Simulation summary

Crystal & Case & Theory & Remark & IR intensity per cell with the field normal to the surface [km/mol] \\
\hline
OH-terminated α-cristobalite SiO$_2$(101) with 4.9 single Si-OH groups per nm² & band of the skeletal bend at C bonded to O and Ru (mixed with the skeletal bend at Ru bonded to seven C and O; antisymmetric Ru-C stretch of C bonded to O and Ru; the 2nd highest in wavenumber of 3 such; one mode per cell) at the reacting site after the step O-H* + RuCpEt(CO)2 → O-Ru(C5H5)(CO)2* + C2H6, 1.6 nm² per periodic cell & DFT-PBEsol & not checked against measurements; the product may have lower forms & 0.2 \\